Simulation summary

AcTaO₄ (space group P2₁/c), temperature: 600
functional: Boltzmann equation in PBEsol
mean relative phonon linewidth at 600 K (BTE, PBEsol): 9.00 %